First-principles data

Compound; Case; Theory; Remark; Result
clean TiN(100) surface; "N atom (in C4H10N; bonded to H and C, and to Ti of the surface) of the adsorbed product of the step SiH2(NHtBu)2 → SiH2(NHtBu)* + NHtBu*, adsorbate coverage of 0.86 per nm²"; RPBE ΔSCF on r2SCAN+rVV10 geometries; "its lab check passed, but had no case like this; the program warned about the relaxation's electronic state; the product may have lower forms; the hole is probably overscreened in this small cell"; "binding energy of the N 1s photoemission line (zero at the Fermi level, calibrated using one measured line) 397.64 eV; N 1s binding energy shift relative to the substrate peak 0.42 eV"
dimerized Si(100) (2×1) with a monolayer of F, one on each dimer atom; "N atom (bonded to 2 C and Zr; one of 3 alike) of intact adsorbed Zr(NMe2)4, adsorbate coverage of 0.85 per nm²"; HSE06 ΔSCF on r2SCAN+rVV10 geometries; "its lab check passed, but had no case like this; at best metastable, as a reacted form is lower"; N 1s core-level binding energy (CLBE, from the surface's pre-adsorption vacuum level, aligned to one measured peak) 403.63 eV
bare (111)-oriented platinum surface; "N atom (in C6H18N3Si; bonded to 2 C and Si) of reacted SiH(NMe2)3 (split into C6H18N3Si (on Pt) and H (on Pt)), adsorbate coverage of 0.94 per nm²"; RPBE ΔSCF on r2SCAN+rVV10 geometries; "its lab check passed, but had no case like this; other products may be lower; the hole is probably overscreened in this small cell"; binding energy of the N 1s photoemission line (zero at the Fermi level, calibrated using one measured line) 398.44 eV
hydroxylated wz-ZnO(0001) (5.6 μ-OH nm⁻²); "N atom (in C8H24N4Ta; bonded to 2 C and Ta; N-C 1.44 to 1.46 Å, N-Ta 2.10 Å; one of 2 alike) of the adsorbed product of the step O-H* + Ta(NMe2)5 → O-Ta(NMe2)4* + HNMe2, adsorbate coverage of 0.92 per nm²"; HSE06 ΔSCF on r2SCAN+rVV10 geometries; "its lab check passed, but had no case like this; the slab has an unscreened polarization field; the slab's own field lowers the top's lines by roughly 0.2 eV against the substrate's; the product may have lower forms"; N 1s core-level binding energy (CLBE, from the surface's pre-adsorption vacuum level, aligned to one measured peak) 400.25 eV
silylated SiO2 (α-cristobalite, (101) face) with 2.4 –OSi(CH₃)₃ and 2.4 residual OH per nm²; "N atom (in a molecule with no bond to the surface; bonded to 2 C and Hf; one of 3 alike) of intact adsorbed HfCp(NMe2)3, adsorbate coverage of 0.61 per nm²"; PBEsol ΔSCF on r2SCAN+rVV10 geometries; "its lab check passed, but had no case like this; one of several forms of this termination"; N 1s core-level binding energy (CLBE, from the surface's pre-adsorption vacuum level, aligned to one measured peak) 402.27 eV
monoclinic HfO2(001) between TaN(001) electrodes; "N atom (bonded to 5 Ta at 2.07 to 2.70 Å; 3.2 Å from the defect's centre; in the electrode's outer plane) at C on O's site (2.2 Å into the monoclinic HfO2(001) from the electrode's outer plane) in a stack"; LAK ΔSCF on r2SCAN geometries; "atoms' shifts narrowly missed their lab check; one small model of the interface; the stack has a lower, rebuilt form"; "N 1s CEBE (zero at EF, scale calibrated to one measured line) 397.25 eV; N 1s CLS vs. the average BE in the defect-free electrode interior -0.39 eV"
hydroxylated α-Al2O3(0001) termination with 15.3 μ-OH/nm²; N atom (bonded to 3 C and Al) of intact adsorbed AlH3(NEtMe2), adsorbate coverage of 0.73 per nm²; r2SCAN ΔSCF on r2SCAN+rVV10 geometries; its lab check passed, but had no case like this; N 1s core-level binding energy (CLBE, from the surface's pre-adsorption vacuum level, aligned to one measured peak) 404.71 eV
beta-Si3N4 (0001) (clean surface); "surface N atom (bonded to 2 Si, and to C of the adsorbate; 0.2 Å below the adsorbate-free surface's top heavy atom) beside reacted octafluorocyclobutane (split into C4F5 (on N and Si) and 3 × F (on Si)), adsorbate coverage of 0.67 per nm²"; HSE06 ΔSCF on r2SCAN+rVV10 geometries; "its lab check passed, but had no case like this; the surface is metastable, as it has a lower form; other products may be lower"; "N 1s core-level binding energy (CLBE, from the surface's pre-adsorption vacuum level, aligned to one measured peak) 404.22 eV; N 1s binding energy shift relative to the substrate peak 1.56 eV"
Ge(100)-(2×1) with every dimer capped by one OH and one H, the OH groups aligned on one side of the row; "N atom (in C6H18N3Sn; bonded to 2 C and Sn; one of 3 alike) of the adsorbed product of the step O-H* + Sn(NMe2)4 → O-Sn(NMe2)3* + HNMe2, adsorbate coverage of 0.78 per nm²"; PBEsol ΔSCF on r2SCAN+rVV10 geometries; "its lab check passed, but had no case like this; the product may have lower forms"; N 1s core-level binding energy (CLBE, from the surface's pre-adsorption vacuum level, aligned to one measured peak) 403.20 eV
AlN(10-10) with one NH2 adsorbed at each top-layer Al site and one H at each top-layer N site; "surface N atom (bonded to 2 H and Al, and to Ti of the adsorbate; 0.1 Å above the adsorbate-free surface's top heavy atom) beside the adsorbed product of the step N-H* + TiCl4 → N-TiCl3* + HCl, adsorbate coverage of 1.08 per nm²"; PBEsol ΔSCF on r2SCAN+rVV10 geometries; "its lab check passed, but had no case like this; the product may have lower forms"; "N 1s core-level binding energy (CLBE, from the surface's pre-adsorption vacuum level, aligned to one measured peak) 402.31 eV; N 1s binding energy shift relative to the substrate peak 1.37 eV"
TiN(111)/orthorhombic Hf0.5Zr0.5O2/TiN(111) stack with 5.6 additional O atoms per nm²; "N atom (bonded to 6 Ti at 2.13 to 2.14 Å; 3.0 Å from the defect's centre; 3.5 Å into the electrode from the electrode's outer plane that the polarization points away from) at an N vacancy (1.1 Å into the electrode from the electrode's outer plane that the polarization points towards) in a stack"; PBEsol ΔSCF on r2SCAN geometries; "atoms' shifts narrowly missed their lab check; one small model of the interface; the oxide has a head-to-head domain wall"; "N 1s CEBE (zero at EF, scale calibrated to one measured line) 397.34 eV; N 1s CLS vs. the average BE in the defect-free electrode interior 0.10 eV; N 1s initial-state shift with respect to the average binding energy in the electrode interior of the defect-free stack 0.09 eV; final-state contribution to the N 1s core-level shift relative to the mean line inside the electrode without the defect 0.01 eV"
unpassivated diamond (100) 2×1 with symmetric dimers; "N atom (in C8H23HfN4; bonded to 2 C and Hf; N-C 1.45 Å, N-Hf 2.03 Å) of reacted Hf(NMe2)4 (split into C8H23HfN4 (on C) and H (on C)), adsorbate coverage of 0.99 per nm²"; r2SCAN ΔSCF on r2SCAN+rVV10 geometries; "its lab check passed, but had no case like this; other products may be lower"; N 1s core-level binding energy (CLBE, from the surface's pre-adsorption vacuum level, aligned to one measured peak) 403.35 eV
monoclinic ZrO2(-111) hydroxylated to 4.5 bridged OH groups/nm²; "N atom (bonded to 2 C and Hf, and to Zr of the surface; one of 2 alike) of intact adsorbed Hf(NEtMe)4, adsorbate coverage of 0.75 per nm²"; HSE06 ΔSCF on r2SCAN+rVV10 geometries; "its lab check passed, but had no case like this; at best metastable, as a reacted form is lower; a bond of the surface opens"; N 1s core-level binding energy (CLBE, from the surface's pre-adsorption vacuum level, aligned to one measured peak) 402.23 eV
clean GaAs(110) surface; "N atom (bonded to 2 C and Sn; one of 2 alike) of intact adsorbed Sn(NMe2)4, adsorbate coverage of 0.74 per nm²"; r2SCAN ΔSCF on r2SCAN+rVV10 geometries; "its lab check passed, but had no case like this; partly dissociated, with a bond stretched by over 18%"; N 1s core-level binding energy (CLBE, from the surface's pre-adsorption vacuum level, aligned to one measured peak) 402.54 eV
bare GaN(10-10); "surface N atom (bonded to 3 Ga, and to Si of the adsorbate; level with the adsorbate-free surface's top heavy atom) beside reacted SiH4 (split into SiH3 (on N) and H (on Ga)), coverage 1.01 per nm²"; HSE06 ΔSCF on r2SCAN+rVV10 geometries; "its lab check passed, but had no case like this; other products may be lower"; "N 1s core-level binding energy (CLBE, from the surface's pre-adsorption vacuum level, aligned to one measured peak) 402.42 eV; N 1s binding energy shift relative to the substrate peak 0.63 eV"
amorphous Si2N2O with surface densities of 1.7 NH2, 3.4 OH and 3.4 NH per nm²; "surface N atom (bonded to 2 H and Si, and to C of the adsorbate; donating 2 H bonds to N; 0.7 Å below the adsorbate-free surface's top heavy atom) beside intact adsorbed butanal, adsorbate coverage of 0.85 per nm²"; HSE06 ΔSCF on r2SCAN+rVV10 geometries; "its lab check passed, but had no case like this; one small patch, and a learned potential made the glass; the surface is metastable, as it has a lower form"; "N 1s core-level binding energy (CLBE, from the surface's pre-adsorption vacuum level, aligned to one measured peak) 404.85 eV; N 1s binding energy shift relative to the substrate peak 2.59 eV"
bare (111)-oriented copper surface; "N atom (bonded to 2 C and Ge; N-C 1.44 to 1.45 Å, N-Ge 1.82 Å; one of 2 alike) of intact adsorbed Ge(NMe2)4, adsorbate coverage of 1.14 per nm²"; RPBE ΔSCF on r2SCAN+rVV10 geometries; "its lab check passed, but had no case like this; the hole is probably overscreened in this small cell"; binding energy of the N 1s photoemission line (zero at the Fermi level, calibrated using one measured line) 399.42 eV
Ru(0001)-(1×1)-H with H in all fcc hollows; "N atom (in C16H40N4Ta, which has no bond to the surface; bonded to C and Ta) of reacted Ta(NtBu)(NEt2)3 (turned into C16H40N4Ta (with H from the slab, with no bond to the surface)), adsorbate coverage of 0.63 per nm²"; RPBE ΔSCF on r2SCAN+rVV10 geometries; "its lab check passed, but had no case like this; other products may be lower; the hole is probably overscreened in this small cell; a charge-transfer final state, so the main line may lie higher"; binding energy of the N 1s photoemission line (zero at the Fermi level, calibrated using one measured line) 397.95 eV
bare (110)-oriented molybdenum surface; N atom (bonded to 2 C and W, and to Mo of the surface) of intact adsorbed W(NtBu)2(NMe2)2, adsorbate coverage of 0.65 per nm²; PBEsol ΔSCF on r2SCAN+rVV10 geometries; "its lab check passed, but had no case like this; partly dissociated, with a bond stretched by over 18%; at best metastable, as a reacted form is lower"; binding energy of the N 1s photoemission line (zero at the Fermi level, calibrated using one measured line) 398.36 eV
bare InP(110); N atom (bonded to H and 2 Si, and to In of the surface) of intact adsorbed SiMe3(NHSiMe3), coverage 0.68 per nm²; HSE06 ΔSCF on r2SCAN+rVV10 geometries; its lab check passed, but had no case like this; N 1s core-level binding energy (CLBE, from the surface's pre-adsorption vacuum level, aligned to one measured peak) 403.53 eV
hydroxylated m-HfO2(-111) surface with terminal OH, bridging OH and H2O coverages of 2.3, 2.3 and 2.3 nm⁻²; "N atom (in C6H18N3Sn; bonded to 2 C and Sn) of the adsorbed product of the step O-H* + Sn(NMe2)4 → O-Sn(NMe2)3* + HNMe2, adsorbate coverage of 0.76 per nm²"; PBEsol ΔSCF on r2SCAN+rVV10 geometries; "its lab check passed, but had no case like this; the product may have lower forms"; N 1s core-level binding energy (CLBE, from the surface's pre-adsorption vacuum level, aligned to one measured peak) 402.52 eV
(2×2) phase of fcc-site O on Ir(111) at 1/4 ML coverage; N atom (bonded to O and Co, and to Ir of the surface) of intact adsorbed Co(CO)3(NO), adsorbate coverage of 0.98 per nm²; PBEsol ΔSCF on r2SCAN+rVV10 geometries; "its lab check passed, but had no case like this; partly dissociated, with a bond stretched by over 18%; at best metastable, as a reacted form is lower"; binding energy of the N 1s photoemission line (zero at the Fermi level, calibrated using one measured line) 400.03 eV
hydroxylated h-La2O3(0001) with 10.0 OH nm⁻²; "N atom (in C12H29N3Ta; bonded to C and Ta; accepting an H bond from O) of the adsorbed product of the step O-H* + Ta(NtBu)(NEt2)3 → O-Ta(NtBu)(NEt2)2* + HNEt2, adsorbate coverage of 0.83 per nm²"; r2SCAN ΔSCF on r2SCAN+rVV10 geometries; "its lab check passed, but had no case like this; one of several forms of this termination; the surface is metastable, as it has a lower form; the product may have lower forms; a little less sure, as it converged slowly"; N 1s core-level binding energy (CLBE, from the surface's pre-adsorption vacuum level, aligned to one measured peak) 399.69 eV
Si0.5Ge0.5(100) slab with one Si-bound OH and one Ge-bound H per dimer, alternating between the two sides of the row; "N atom (in C8H25N4Zr; bonded to H, 2 C and Zr) of reacted Zr(NMe2)4 (turned into C8H25N4Zr (with H from the slab, on O)), adsorbate coverage of 0.82 per nm²"; PBEsol ΔSCF on r2SCAN+rVV10 geometries; "its lab check passed, but had no case like this; one random arrangement of the alloy; other products may be lower"; N 1s core-level binding energy (CLBE, from the surface's pre-adsorption vacuum level, aligned to one measured peak) 404.33 eV
bare MgO(100); N atom (bonded to C and W) of intact adsorbed W(NtBu)2(NMe2)2, coverage 0.57 per nm²; PBEsol ΔSCF on r2SCAN+rVV10 geometries; "its lab check passed, but had no case like this; less sure, as electrons probably drifted into a level that the hole pulls down"; N 1s core-level binding energy (CLBE, from the surface's pre-adsorption vacuum level, aligned to one measured peak) 401.78 eV
amorphous SiO2 between TaN(001) electrodes with 4.0 more O per nm²; "N atom (bonded to 6 Ta at 2.19 to 2.32 Å; 3.2 Å from the defect's centre; 2.2 Å into the electrode from the electrode's outer plane) at an N vacancy (4.4 Å into the electrode from the electrode's outer plane) in a stack"; r2SCAN ΔSCF; "atoms' shifts narrowly missed their lab check; one small model of the interface"; "N 1s CEBE (zero at EF, scale calibrated to one measured line) 397.93 eV; N 1s CLS vs. the average BE in the defect-free electrode interior -0.11 eV"
hydroxylated anatase TiO2(001) at a terminal OH coverage of 4.7 nm⁻²; "N atom (in C8H25N4Ti; bonded to 2 C and Ti; accepting an H bond from O; one of 3 alike) of reacted Ti(NMe2)4 (turned into C8H25N4Ti (with H from the slab, on O)), adsorbate coverage of 0.78 per nm²"; HSE06 ΔSCF on r2SCAN+rVV10 geometries; "its lab check passed, but had no case like this; the real surface's full reconstruction is left out; other products may be lower"; N 1s core-level binding energy (CLBE, from the surface's pre-adsorption vacuum level, aligned to one measured peak) 403.52 eV
bare Ta(110); "N atom (in C6H14NSi; bonded to 2 C and Si) of reacted SiH3(NiPr2) (split into C6H14NSi (on Ta) and 3 × H (on Ta)), coverage 0.81 per nm²"; r2SCAN ΔSCF on r2SCAN+rVV10 geometries; "its lab check passed, but had no case like this; other products may be lower"; binding energy of the N 1s photoemission line (zero at the Fermi level, calibrated using one measured line) 397.47 eV
bare Pnma-NiSi(010) (shortest cell edge along b); "N atom (bonded to 2 C and Zr; one of 2 alike) of intact adsorbed Zr(NEtMe)4, adsorbate coverage of 0.44 per nm²"; PBEsol ΔSCF on r2SCAN+rVV10 geometries; "its lab check passed, but had no case like this; the thin slab distorts; the surface is metastable, as it has a lower form; partly dissociated, with a bond stretched by over 18%"; binding energy of the N 1s photoemission line (zero at the Fermi level, calibrated using one measured line) 398.14 eV
bare Ti(0001); "N atom (in C4H10NSi; bonded to 2 C and Si) of reacted SiMe2(NMe2)2 (split into C4H10NSi (on Ti), 2 × H (on Ti) and C2H6N (on Ti)), coverage 0.84 per nm²"; RPBE ΔSCF on r2SCAN+rVV10 geometries; "its lab check passed, but had no case like this; other products may be lower; the hole is probably overscreened in this small cell"; binding energy of the N 1s photoemission line (zero at the Fermi level, calibrated using one measured line) 398.87 eV
TaN(100) (cubic, clean, distorted); N atom (bonded to 3 H, and to Ta of the surface) of intact adsorbed NH3, adsorbate coverage of 0.65 per nm²; PBEsol ΔSCF on r2SCAN+rVV10 geometries; "its lab check passed, but had no case like this; the thin slab distorts; the surface is metastable, as it has a lower form; the slab is probably too thin, so it may be 0.4 eV off"; "binding energy of the N 1s photoemission line (zero at the Fermi level, calibrated using one measured line) 400.96 eV; N 1s binding energy shift relative to the substrate peak 2.33 eV"
bare C54-TiSi2(001); "N atom (bonded to 2 C and Hf; one of 2 alike) of intact adsorbed Hf(NEtMe)4, coverage 0.64 per nm²"; PBEsol ΔSCF on r2SCAN+rVV10 geometries; "its lab check passed, but had no case like this; the thin slab distorts; the surface is metastable, as it has a lower form; the hole is probably overscreened in this small cell; a charge-transfer final state, so the main line may lie higher"; binding energy of the N 1s photoemission line (zero at the Fermi level, calibrated using one measured line) 398.39 eV